HSE06 run on HfSe2, isolated sheet finished: electron affinity = 4.8 eV
PBEsol run on PtAu in P-6m2 (remark: without LO-TO splitting) finished: maximum zone-center phonon frequency (no LO-TO splitting) = 166 cm⁻¹